DFT results

1. Ga₂Rh₂Ba (space group #139): r2SCAN meta-GGA average volume of barium atoms by Bader partitioning 25.0 Å^3, average volume of rhodium atoms by Bader partitioning 21.4 Å^3, average volume of gallium atoms by Bader partitioning 17.9 Å^3
2. RbCu2MnCl8 (space group P-1): r2SCAN+U+rVV10 average volume of rubidium atoms by Bader partitioning 28.2 Å^3, average volume of copper atoms by Bader partitioning 11.2 Å^3, average volume of manganese atoms by Bader partitioning 9.4 Å^3, average volume of chlorine atoms by Bader partitioning 28.5 Å^3
3. Li2SbSe3 (space group C2/m): r2SCAN meta-GGA average volume of lithium atoms by Bader partitioning 3.9 Å^3, average volume of antimony atoms by Bader partitioning 19.5 Å^3, average volume of selenium atoms by Bader partitioning 33.7 Å^3
4. Ga₄Pd₆Sr (space group #187): r2SCAN meta-GGA average volume of strontium atoms by Bader partitioning 17.6 Å^3, average volume of palladium atoms by Bader partitioning 18.6 Å^3, average volume of gallium atoms by Bader partitioning 13.6 Å^3
5. TiFr₃Cl₆ (space group #15): r2SCAN+U+rVV10 average volume of francium atoms by Bader partitioning 42.3 Å^3, average volume of titanium atoms by Bader partitioning 9.6 Å^3, average volume of chlorine atoms by Bader partitioning 32.8 Å^3
6. Cu₃Pd₄As (space group #139): r2SCAN meta-GGA average volume of palladium atoms by Bader partitioning 15.4 Å^3, average volume of copper atoms by Bader partitioning 11.1 Å^3, average volume of arsenic atoms by Bader partitioning 14.4 Å^3
7. TlPt2Se3 (space group P-3m1): r2SCAN meta-GGA average volume of thallium atoms by Bader partitioning 28.4 Å^3, average volume of platinum atoms by Bader partitioning 19.8 Å^3, average volume of selenium atoms by Bader partitioning 25.7 Å^3
8. MgCe₂Cs₂Se₆ (space group #12): r2SCAN+rVV10 average volume of cesium atoms by Bader partitioning 38.6 Å^3, average volume of cerium atoms by Bader partitioning 19.5 Å^3, average volume of magnesium atoms by Bader partitioning 6.5 Å^3, average volume of selenium atoms by Bader partitioning 39.0 Å^3
9. EuKO₂ (space group #194): r2SCAN meta-GGA average volume of potassium atoms by Bader partitioning 19.3 Å^3, average volume of europium atoms by Bader partitioning 15.7 Å^3, average volume of oxygen atoms by Bader partitioning 16.2 Å^3
10. Fe2Rh3Ir3 (space group Pmmm): r2SCAN meta-GGA average volume of iron atoms by Bader partitioning 9.4 Å^3, average volume of rhodium atoms by Bader partitioning 14.0 Å^3, average volume of iridium atoms by Bader partitioning 16.0 Å^3
11. C₁₈H₁₄O (space group #4): r2SCAN+rVV10 average volume of carbon atoms by Bader partitioning 11.5 Å^3, average volume of hydrogen atoms by Bader partitioning 6.3 Å^3, average volume of oxygen atoms by Bader partitioning 15.6 Å^3
12. Cu₂RhNi (space group #12): r2SCAN meta-GGA average volume of nickel atoms by Bader partitioning 10.9 Å^3, average volume of rhodium atoms by Bader partitioning 14.8 Å^3, average volume of copper atoms by Bader partitioning 10.9 Å^3
13. C₁₆H₁₄N₃O₄Re (space group #4): r2SCAN+rVV10 average volume of nitrogen atoms by Bader partitioning 13.0 Å^3, average volume of hydrogen atoms by Bader partitioning 6.5 Å^3, average volume of rhenium atoms by Bader partitioning 13.4 Å^3, average volume of carbon atoms by Bader partitioning 10.5 Å^3, average volume of oxygen atoms by Bader partitioning 18.0 Å^3
14. cupric oxide (space group #12): r2SCAN+U average volume of copper atoms by Bader partitioning 9.2 Å^3, average volume of oxygen atoms by Bader partitioning 10.4 Å^3
15. Y4SnN3 (space group P63/mmc): r2SCAN meta-GGA average volume of yttrium atoms by Bader partitioning 14.3 Å^3, average volume of tin atoms by Bader partitioning 34.5 Å^3, average volume of nitrogen atoms by Bader partitioning 16.5 Å^3
16. Sn₁₂Y₂₀C (space group #10): r2SCAN meta-GGA average volume of yttrium atoms by Bader partitioning 19.3 Å^3, average volume of tin atoms by Bader partitioning 42.1 Å^3, average volume of carbon atoms by Bader partitioning 23.2 Å^3
17. CuZr₆O (space group #2): r2SCAN meta-GGA average volume of zirconium atoms by Bader partitioning 20.2 Å^3, average volume of copper atoms by Bader partitioning 22.0 Å^3, average volume of oxygen atoms by Bader partitioning 10.5 Å^3
18. HoSI (space group #59): r2SCAN+rVV10 average volume of holmium atoms by Bader partitioning 15.7 Å^3, average volume of sulfur atoms by Bader partitioning 31.7 Å^3, average volume of iodine atoms by Bader partitioning 52.5 Å^3
19. BaAl₂O₇B₂ (space group #155): r2SCAN meta-GGA average volume of barium atoms by Bader partitioning 24.1 Å^3, average volume of aluminum atoms by Bader partitioning 3.6 Å^3, average volume of boron atoms by Bader partitioning 1.6 Å^3, average volume of oxygen atoms by Bader partitioning 18.4 Å^3
20. ScLa₂Si₂ (space group #71): r2SCAN meta-GGA average volume of lanthanum atoms by Bader partitioning 25.9 Å^3, average volume of scandium atoms by Bader partitioning 17.5 Å^3, average volume of silicon atoms by Bader partitioning 29.8 Å^3
21. SnBa₄P (space group #123): r2SCAN meta-GGA average volume of barium atoms by Bader partitioning 35.0 Å^3, average volume of tin atoms by Bader partitioning 71.6 Å^3, average volume of phosphorus atoms by Bader partitioning 47.3 Å^3
22. CuPtS2 (space group Pmna): r2SCAN meta-GGA average volume of copper atoms by Bader partitioning 13.2 Å^3, average volume of platinum atoms by Bader partitioning 21.7 Å^3, average volume of sulfur atoms by Bader partitioning 19.1 Å^3
23. C₁₆H₂₂N₂O₂₀P₄Zn₃ (space group #2): r2SCAN+rVV10 average volume of nitrogen atoms by Bader partitioning 13.8 Å^3, average volume of hydrogen atoms by Bader partitioning 4.0 Å^3, average volume of zinc atoms by Bader partitioning 9.6 Å^3, average volume of carbon atoms by Bader partitioning 9.2 Å^3, average volume of phosphorus atoms by Bader partitioning 3.5 Å^3, average volume of oxygen atoms by Bader partitioning 16.3 Å^3
24. In₃AgSr (space group #63): r2SCAN meta-GGA average volume of strontium atoms by Bader partitioning 21.6 Å^3, average volume of silver atoms by Bader partitioning 27.2 Å^3, average volume of indium atoms by Bader partitioning 28.3 Å^3